| formula | space group | case | functional | result |
|---|---|---|---|---|
| Pt6Ag2Zn | Fmmm | +1.2% biaxial strain parallel to (001) | r2SCAN | calculated energy gap 0.00 eV |
| MgPdAu6 | I4/mmm | -2.4% biaxial strain parallel to (001) | EAM (force field) | elastic strain energy 5.728 meV atom⁻¹; avg. in-plane stress (+ = tension) -2.447 GPa |